Calculated properties

crystal  space group  theory  remark  result  experiment
SiH2Cl2  Cmcm  r²SCAN+D4  -  volume 20.9 Å³ per atom  -
Hf2 O6 Zr1  Pmn2_1  r2SCAN  -  net magnetic moment 0.00 μB per atom  -
OsIrB  P213  PBE  -  net magnetic moment 0.00 μB per atom  -
chromium(III) vanadate-III  -  r2SCAN  -  shear modulus 63 GPa; Young's modulus 160 GPa  -
Hf5 O13 Sc2  P1  PBE  -  density 8.56 g/cm³; energy above competing phases 41 meV/atom; cohesive energy 7.49 eV/atom  -
tricalcium uranate (Ca3UO6)  P2_1/c  r2SCAN  -  formation energy -3.40 eV per atom  Ca3UO6 (phase not stated): formation enthalpy -3305.4 kJ/mol (298.15 K, solution calorimetry)
hexasodium disilicate (Na6Si2O7)  P1  r2SCAN  -  formation energy -2.36 eV per atom  Na6Si2O7 (phase not stated): formation enthalpy -3632 kJ/mol (298 K)
Fe1 W1 Zr1  Cmcm  PBE  -  density 11.16 g/cm³; energy above competing phases 91 meV/atom; cohesive energy 6.63 eV/atom; states at Fermi level 0.97 per eV per atom  -
Cl3 H3 N1 P1  Cm  r²SCAN+D4  -  volume 18.1 Å³ per atom  -
lithium nickel dioxide (LiNiO2)  I4_1/a  r²SCAN+U  the magnetic order is undecided  net magnetic moment 0.12 μB per atom  -
B2 C7 Cr3 V6  Amm2  PBE  -  shear modulus 204 GPa; Young's modulus 497 GPa  -
Cs2 F6 Mn1 Rb1  I4/mmm  r²SCAN+U  -  formation energy -3.00 eV per atom  -